Calculated properties

When Mg₂Mn₂P₂O (I4/mmm) is calculated with r²SCAN+rVV10, the formation energy is -1.20 eV/atom.

We ran DFT-PBE on TiMo₈Pt (P4mm) and found that its formation energy is -0.11 eV/atom.